First-principles data

crystal, symmetry, theory, max. principal optical refractive index extrapolated to zero photon energy, E0 (Wemple-DiDomenico model) [eV]
CaGeB2O6, R-3, "r2SCAN with the gap of HSE06, with independent particles", 1.75, 12.7